| Formula | Space group | System | Functional | Calculated energy band gap [eV] | experiment |
|---|---|---|---|---|---|
| Nb-Ru-Al compound NbRu5Al4 | P4/mmm, #123 | - | HSEsol+SOC | 0.00 | - |
| TiRu4Ge3 | I4/mmm | - | HSE06 | 0.00 | - |
| Ag3Al | - | (11-20) film, about 9 Å thick | HSE06 | 0.00 | - |
| hafnium zirconium ruthenium silicide (HfZrRuSi2) | C2/m, #12 | - | r2SCAN | 0.00 | - |
| magnesium cadmium mercury selenide (Mg2CdHgSe4) | P3m1, #156 | (11-20) face, 8.6 Å thick film | N12 | 1.64 | - |
| titanium zirconium molybdenum carbide (Ti2ZrMoC4) | R3m, #160 | (11-20) face, 4.7 Å thick film | PBEsol+DMFT | 0.00 | - |
| Zr-Co-Ni-In compound ZrCoNiIn | F-43m, #216 | - | LDA | 0.00 | - |
| aluminum phosphide (AlP3) | - | film, in (10-11) orientation,, ca. 10 Å thick, outermost aluminum exchanged for germanium | HISS | 0.00 | - |
| TiTa2Ge3Si3 | C2 | (001) surface, 20.0 Å film | r2SCAN+rVV10 | 0.00 | - |
| barium lead oxide (Ba3PbO5) | P-43m, #215 | - | B3LYP | 2.21 | - |
| zirconium manganese boride (ZrMn2B2) | I4/mmm, #139 | (100) face, 10.1 Å thick film | HSE06 | 0.00 | - |
| CdK2GeSe3S | Cm, #8 | - | B3LYP | 3.34 | - |
| rhodium nickel silicide (RhNi3Si2) | Pmc21, #26 | (010) face, 13.8 Å thick film | HSE06 | 0.00 | - |
| HgS (mercuric sulfide) | Pmn21, #31 | (100) face, 9.6 Å thick film | r2SCAN | 0.59 | bulk HgS (α (cinnabar, hexagonal), P3121): band gap = 2.0 eV |
| magnesium beryllium telluride (MgBe2Te3) | Cc, #9 | (010) face, 12.6 Å thick film | PBEsol | 1.97 | - |
| La-Au-Sn compound La3Au4Sn2 | C2/m, #12 | (010) face, 7.0 Å thick film | r2SCAN | 0.00 | - |
| Ta-Nb-Mn compound Ta2Nb2Mn | I4/mmm, #139 | (101) face, 12.4 Å thick film | vdW-DF-cx | 0.00 | - |
| Bi5SbTe8S | Cm | - | PBE0 | 1.41 | - |
| Na3Sr3AsPSb | P-6 | - | DD-RSH-CAM | 1.49 | - |
| AlSiO3 | P-31m, #162 | - | HSE06 | 6.84 | - |
| MgCd3AsSe2I | P1 | - | SCAN0 | 2.51 | - |
| indium aluminum carbide (InAl2C) | P63/mmc, #194 | - | r2SCAN | 0.00 | - |
| lanthanum yttrium indium sulfide (La2YIn3S6) | C2/m, #12 | - | r2SCAN | 1.58 | - |
| TaAsTe | Immm, #71 | - | r2SCAN | 0.00 | - |